{"compound": "Cr1 Mo5 N8 W2", "space_group": "No. 156", "method": "r²SCAN+rVV10", "DOS within ~0.4 eV of EF [states/eV per atom]": 0.443}
{"compound": "As6 P9 S3 Sc16 Zr2", "space_group": "No. 1", "system": "two solute atoms far from each other", "method": "optPBE-vdW", "DOS within ~0.4 eV of EF [states/eV per atom]": 0.290}